We ran MACE-MPA-0 (machine-learned potential) on BiGaO6Sr2 (C2/m) and found that its bulk modulus B0 is 125 GPa. We ran HSE06 on FeRuScZr (F-43m) ((001) plane strained biaxially by -2.25%) and found that its mean atomic volume is 15.5 Å^3/atom. When GeO6Si2 (Cm) is calculated with PBEsol, the highest Gamma-point phonon wavenumber of the calculated cell is 905.0 cm-1 and the excess enthalpy over a mechanical mixture of C2/m GeO2 and C2/m SiO2 is 22.68 meV per atom. We ran PBEsol on BeOsSn (I4mm) and found that its elastic constant C44 is 127.3 GPa, its Voigt-Reuss-Hill Poisson ratio ν_VRH is 0.224, its polycrystalline longitudinal elastic wave velocity vl is 5.172 km/s, its vt (polycrystal) is 3.083 km/s and its Debye temperature derived from elastic moduli is 419.3 K. We ran evGW0@PBEsol on ClISr (Pnma) and found that its calculated Eg is 5.50 eV. We ran r2SCAN+rVV10 on Sn2PtSSe5 (P3m1) and found that its electron effective mass is 0.35 m0. We ran PBEsol on Ba2Bi2O2S3 (C2/m) and found that its lowest optical-branch frequency at the BZ center (negative for an imaginary mode) is 49.20 cm-1, its ⟨ε∞⟩ is 7.906 and its n∞ (orientational average) is 2.812. When Hf3N (R-3c) is calculated with PBEsol, the bulk modulus B0 is 160 GPa. When Cu2Sb-type manganese aluminum germanide (biaxially strained by +2% in the (110) plane, cell otherwise fixed) is calculated with HSE12, the net magnetization is 1.33 Bohr magnetons per atom. In experiments on unstrained MnAlGe (Cu2Sb type, P4/nmm), the saturation moment per atom is 0.567 μB. When AgCuZr2 (P4mm) is calculated with HSE06, the N(E) within ~0.2 eV of EF is 0.476 states/eV per atom and the average electron speed at the Fermi level is 5.424 10⁵ m/s. We ran HSE06 on Zr2Se (P-3m1) and found that its formation energy from the elements is -1.00 eV per atom. When Cl4LaSe4Th (C2) is calculated with rVV10, the N(E) within ~0.4 eV of EF is 0.137 states/eV per atom, the Hill shear modulus is 9.71 GPa, the VRH-averaged elastic modulus E is 25.60 GPa, the highest Gamma-point phonon wavenumber of the calculated cell is 285.0 cm-1 and the Voigt-Reuss-Hill Poisson ratio ν_VRH is 0.318.